Computed values

Task: estimate the r2SCAN result for rhombohedral Zr2Al4C5 in R-3m, #166 ((10-10) in-plane biaxial strain of +1.5%).
Answer: strain normal to the (10-10) plane -0.749 %

Task: estimate the PBEsol result for monoclinic W2Te in C2/m, #12.
Answer: volume 19.2 Å³/atom